First-principles data

Crystal	Symmetry	Case	Theory	Result
NbHf2VC4	Cmmm, no. 65	-	DFT (PBEsol)	minimum optical phonon frequency ω_min at the Γ point (imaginary modes negative) 114.9 cm^-1
ZnP2Te	R3m, no. 160	-	rev-vdW-DF2	minimum optical phonon frequency ω_min at the Γ point (imaginary modes negative) 86.75 cm^-1
ZnCsAs	C2/m, no. 12	at 4 gigapascals	DFT (PBEsol)	minimum optical phonon frequency ω_min at the Γ point (imaginary modes negative) 46.41 cm^-1
MgCu2SiSe2Te2	C2, no. 5	-	PET-MAD-S 1.6 (machine-learned potential)	minimum optical phonon frequency ω_min at the Γ point (imaginary modes negative) 59.60 cm^-1
InCuBe2Te4	I-42m, no. 121	constrained to the Be2CuGaTe4 lattice	r2SCAN meta-GGA	minimum optical phonon frequency ω_min at the Γ point (imaginary modes negative) 68.42 cm^-1; direction-averaged optical dielectric constant 8.607; n_avg (long-wavelength limit, mean over directions) 2.934
AuS2I	C2221	-	rVV10	minimum optical phonon frequency ω_min at the Γ point (imaginary modes negative) 26.58 cm^-1
Mo3Nb5	P4/mmm, no. 123	biaxially strained by +1% in the (100) plane	SevenNet-l3i5 (machine-learned potential)	minimum optical phonon frequency ω_min at the Γ point (imaginary modes negative) 46.39 cm^-1
Ag2PbSe2Te	Cmc21	-	PET-OMat-S (machine-learned potential)	minimum optical phonon frequency ω_min at the Γ point (imaginary modes negative) 21.87 cm^-1
ScSbS3	R3c, no. 161	-	DFT (PBEsol)	minimum optical phonon frequency ω_min at the Γ point (imaginary modes negative) 54.57 cm^-1; direction-averaged optical dielectric constant 11.63; n_avg (long-wavelength limit, mean over directions) 3.410
AgCsO2	C2/c, no. 15	constrained to the RbAgO2 lattice	DFT (PBEsol)	minimum optical phonon frequency ω_min at the Γ point (imaginary modes negative) 51.02 cm^-1; direction-averaged optical dielectric constant 4.231; n_avg (long-wavelength limit, mean over directions) 2.057
Ag3Au2	I4/mmm, no. 139	at 3 gigapascals	DFT (PBEsol)	minimum optical phonon frequency ω_min at the Γ point (imaginary modes negative) 82.55 cm^-1
ordered Cd0.75Zn0.25S0.75Te0.25	P3m1, no. 156	biaxially strained by -3% in the (0001) plane	DFT (PBEsol)	minimum optical phonon frequency ω_min at the Γ point (imaginary modes negative) 20.22 cm^-1
Ga2ZnSTe2Se	P1, no. 1	biaxially strained by +1.6% in the (100) plane	DFT (PBEsol)	minimum optical phonon frequency ω_min at the Γ point (imaginary modes negative) 63.40 cm^-1
Rb2Zn2PAs	P-6m2	-	DFT (PBEsol)	minimum optical phonon frequency ω_min at the Γ point (imaginary modes negative) 45.15 cm^-1
PdZr2Sb3	P-4m2, no. 115	biaxially strained by +1.5% in the (001) plane	HSE06 hybrid DFT	minimum optical phonon frequency ω_min at the Γ point (imaginary modes negative) 50.13 cm^-1
TiN	-	biaxially strained by +2% in the (111) plane	MEAM (force field)	minimum optical phonon frequency ω_min at the Γ point (imaginary modes negative) 520.7 cm^-1
AuYLaGe	Amm2, no. 38	-	PET-MAD-S 1.6 (machine-learned potential)	minimum optical phonon frequency ω_min at the Γ point (imaginary modes negative) 54.75 cm^-1
AlZnTa2	Amm2, no. 38	biaxially strained by +3% in the (001) plane	DFT (PBEsol)	minimum optical phonon frequency ω_min at the Γ point (imaginary modes negative) 68.36 cm^-1
Pt3Ru6NbTa2	C2/m, no. 12	at 8 gigapascals	SevenNet-0 (machine-learned potential)	minimum optical phonon frequency ω_min at the Γ point (imaginary modes negative) 60.51 cm^-1
AsSeBr	P21/m, no. 11	-	HSE06+D3(BJ)	minimum optical phonon frequency ω_min at the Γ point (imaginary modes negative) 46.84 cm^-1
AlInO2Cl2	Pmm2	-	r2SCAN+D3(BJ)	minimum optical phonon frequency ω_min at the Γ point (imaginary modes negative) 71.88 cm^-1
Cd6Te5Se	Cm, no. 8	biaxially strained by +2.25% in the (010) plane	r2SCAN meta-GGA	minimum optical phonon frequency ω_min at the Γ point (imaginary modes negative) 27.71 cm^-1
L12 FeNi3	Pm-3m, no. 221	-	r2SCAN meta-GGA	minimum optical phonon frequency ω_min at the Γ point (imaginary modes negative) 215.5 cm^-1
ordered Ba0.5Ca0.5O	P4/mmm, no. 123	-	vdW-DF-cx	minimum optical phonon frequency ω_min at the Γ point (imaginary modes negative) -208.2 cm^-1